Calculated properties

PBE0-D3(BJ)//ωB97X-D3(BJ) gives gaseous Fe(dmbd)(CO)3 (name: tricarbonyl(2,3-dimethylbutadiene)iron) (remark: not checked against measurements; the double hybrid and the other functionals disagree) a vertical IP of 7.83 eV, an adiabatic ionization energy of 7.23 eV, an AEA with rearrangement upon electron attachment of 0.75 eV and a VDE of the anion after isomerisation of 2.48 eV.

B2GP-PLYP-D3(BJ)//ωB97X-D3(BJ) predicts that gaseous Pt(C2Me2)(CO)2 (name: (2-butyne)dicarbonylplatinum) (remark: not checked against measurements) has a vertical IP of 8.38 eV and an adiabatic ionization energy of 8.13 eV.

ωB97M-V//ωB97X-D3(BJ) gives gaseous SePh2 (name: diphenylselenium) (remark: not checked against measurements) a vertical IP of 7.72 eV and an adiabatic ionization energy of 7.56 eV.

r2SCAN-D4//ωB97X-D3(BJ) predicts that gaseous Cr(CO)5(OH2) (name: aquapentacarbonylchromium) (remark: not checked against measurements; the double hybrid and the other functionals disagree) has a vertical IP of 7.90 eV, an adiabatic ionization energy of 7.65 eV and an electron affinity (vertical) of 1.04 eV.

r2SCAN-D4//ωB97X-D3(BJ) predicts that gaseous MgCl(NiPr2) (name: chloro(diisopropylamido)magnesium) (remark: not checked against measurements) has a vertical IP of 7.34 eV, an adiabatic ionization energy of 7.09 eV, an adiabatic electron affinity (EA_a) of 0.63 eV and a VDE of the anion of 1.60 eV.

ωB97M-V//ωB97X-D3(BJ) predicts that gaseous YCl2(OSiMe3) (name: dichloro(trimethylsiloxo)yttrium) (remark: not checked against measurements) has a vertical IP of 10.22 eV, an adiabatic ionization energy of 9.18 eV, an electron affinity (vertical) of 0.95 eV, an adiabatic electron affinity (EA_a) of 1.11 eV and a VDE of the anion of 1.39 eV.

CCSD(T)//ωB97X-D3(BJ) predicts that gaseous GaF3(SMe2) (name: (dimethyl sulfide)trifluorogallium) (remark: not checked against measurements) has a vertical IP of 11.25 eV, an adiabatic IP (cation fragments into a weakly bound complex) of 9.63 eV, an AEA to a weakly bound anionic complex of fragments of 1.19 eV and an anion vertical detachment energy (anion consists of loosely bound fragments) of 4.99 eV.

B2GP-PLYP-D3(BJ)//ωB97X-D3(BJ) gives gaseous BCl2(NiPr2) (name: dichloro(diisopropylamino)borane) a vertical IP of 9.19 eV.

CCSD(T)//ωB97X-D3(BJ) predicts that gaseous InF3(OMe2) (name: (dimethyl ether)trifluoroindium) (remark: not checked against measurements) has a vertical IP of 12.27 eV, an adiabatic IP (cation fragments into a weakly bound complex) of 10.62 eV, an electron affinity (vertical) of 0.17 eV, an AEA to a weakly bound anionic complex of fragments of 1.51 eV and an anion vertical detachment energy (anion consists of loosely bound fragments) of 3.86 eV.

CCSD(T)//ωB97X-D3(BJ) predicts that gaseous Nb(NtBu)Br (name: bromo(tert-butylimido)niobium) (remark: not checked against measurements) has a vertical IP of 6.87 eV, an adiabatic ionization energy of 6.72 eV, an electron affinity (vertical) of 1.11 eV, an adiabatic electron affinity (EA_a) of 1.54 eV and a VDE of the anion of 1.77 eV.

ωB97M-V//ωB97X-D3(BJ) predicts that gaseous MoCl4(thf)2 (name: tetrachlorobis(tetrahydrofuran)molybdenum) (remark: not checked against measurements; far from the other functionals) has a vertical IP of 7.79 eV and an adiabatic ionization energy of 7.63 eV.

B2GP-PLYP-D3(BJ)//ωB97X-D3(BJ) gives gaseous VCp(OH) (name: (cyclopentadienyl)(hydroxo)vanadium) (remark: not checked against measurements) a vertical IP of 6.96 eV and an adiabatic ionization energy of 6.84 eV.

B2GP-PLYP-D3(BJ)//ωB97X-D3(BJ) predicts that gaseous Co(vtms)(CO)(NO) (name: carbonyl(nitrosyl)(vinyltrimethylsilane)cobalt) (remark: not checked against measurements) has a vertical IP of 7.78 eV, a first adiabatic ionization energy (cation relaxes to a rearranged structure) of 7.40 eV and a VDE of the anion of 1.18 eV.

PBE0-D3(BJ)//ωB97X-D3(BJ) predicts that gaseous CoCp(NMe3) (name: (cyclopentadienyl)(trimethylamine)cobalt) (remark: not checked against measurements) has a vertical IP of 5.48 eV and an adiabatic ionization energy of 5.45 eV.

ωB97M-V//ωB97X-D3(BJ) predicts that gaseous ScCl2(OtBu) (name: (tert-butoxo)dichloroscandium) (remark: not checked against measurements) has a vertical IP of 10.41 eV, an adiabatic ionization energy of 9.57 eV, an electron affinity (vertical) of 0.94 eV, an adiabatic electron affinity (EA_a) of 1.25 eV and a VDE of the anion of 1.49 eV.

CCSD(T)//ωB97X-D3(BJ) predicts that gaseous ZnCl(OAc) (name: (acetato)chlorozinc) (remark: not checked against measurements) has a vertical IP of 11.07 eV, a first adiabatic ionization energy (cation relaxes to a rearranged structure) of 10.48 eV, an adiabatic electron affinity (EA_a) of 0.76 eV and a VDE of the anion of 2.13 eV.

B2GP-PLYP-D3(BJ)//ωB97X-D3(BJ) gives gaseous Mo(NtBu)2 (name: bis(tert-butylimido)molybdenum) (remark: not checked against measurements; a ground state's spin is unsure; this method's vertical and adiabatic electronic energies are in an impossible order, so at least one is poor) a vertical IP of 6.09 eV.

CCSD(T)//ωB97X-D3(BJ) predicts that gaseous nacnac (name: the neutral radical of the N,N'-dimethyl-2,4-pentanediiminato ligand) (remark: not checked against measurements) has a vertical IP of 7.73 eV, a first adiabatic ionization energy (cation relaxes to a rearranged structure) of 4.48 eV, an electron affinity (vertical) of 1.33 eV and a VDE of the anion of 1.91 eV.

CCSD(T)//ωB97X-D3(BJ) predicts that gaseous PCl2(OtBu) (name: (tert-butoxy)dichlorophosphine) (remark: not checked against measurements) has a vertical IP of 9.76 eV, an adiabatic ionization energy of 8.85 eV, an adiabatic electron affinity (EA_a) of 0.92 eV and a VDE of the anion of 3.19 eV.

PBE0-D3(BJ)//ωB97X-D3(BJ) gives gaseous Y(NH2)(OiPr)2 (name: amidodiisopropoxoyttrium) (remark: not checked against measurements) a vertical IP of 8.32 eV, an adiabatic ionization energy of 7.78 eV, an electron affinity (vertical) of 0.27 eV, an adiabatic electron affinity (EA_a) of 0.47 eV and a VDE of the anion of 0.66 eV.

r2SCAN-D4//ωB97X-D3(BJ) gives gaseous Mn(SiH3)(CO)4 (name: tetracarbonyl(silyl)manganese) (remark: not checked against measurements) a vertical IP of 8.87 eV, a first adiabatic ionization energy (cation relaxes to a rearranged structure) of 7.96 eV, an adiabatic electron affinity (EA_a) of 2.86 eV and a VDE of the anion of 3.15 eV.

r2SCAN-D4//ωB97X-D3(BJ) predicts that gaseous RhI2 (name: rhodium diiodide) (remark: not checked against measurements; a ground state's spin is unsure; this method's vertical and adiabatic electronic energies are in an impossible order, so at least one is poor) has a vertical IP of 8.60 eV and a first adiabatic ionization energy (cation relaxes to a rearranged structure) of 9.08 eV.

r2SCAN-D4//ωB97X-D3(BJ) predicts that gaseous MnCp(CO)2(PF3) (name: dicarbonyl(cyclopentadienyl)(trifluorophosphine)manganese) (remark: not checked against measurements; the double hybrid and the other functionals disagree) has a vertical IP of 8.13 eV, an adiabatic ionization energy of 7.81 eV, an adiabatic electron affinity (EA_a) of 0.53 eV and a VDE of the anion of 0.98 eV.

CCSD(T)//ωB97X-D3(BJ) predicts that gaseous Mo(C6H6)(CO) (name: (benzene)(carbonyl)molybdenum) (remark: not checked against measurements) has a vertical IP of 6.65 eV, an adiabatic ionization energy of 6.54 eV, an electron affinity (vertical) of 0.53 eV, an adiabatic electron affinity (EA_a) of 0.80 eV and a VDE of the anion of 0.98 eV.